| Crystal | System | Functional | Remark | Orders of magnitude in uptake-rate ratio, oxidized W over SiOCH, at 250 °C | Orders of magnitude in uptake-rate ratio, oxidized W over SiOCH, at 350 °C |
|---|---|---|---|---|---|
| amorphous WO3 with 4.1 OH per nm² (a model of tungsten's native oxide) versus methylated amorphous SiO2 (a model of SiOCH), with 2.8 Si-CH3 and 1.4 OH per nm² | initial uptake of bis(ethylcyclopentadienyl)ruthenium after the inhibitor butylphosphonic acid (100 Pa; a layer with a one-molecule gap in each cell wherever it stays, which leaves SiOCH with none), precursor at 10 Pa | transition-state theory on HSE06-D3(BJ)//r2SCAN+rVV10 (no better than guessing on published processes) | r2SCAN+rVV10 missed its lab check on sticking probabilities; first steps on ideal surfaces, not a film's selectivity; one patch of a glass that a learned potential made; the slab may have a lower form; this approach missed its lab check on selectivity; uptake on SiOCH may be too high; uptake on oxidised W is rough | 11.2 | 8.9 |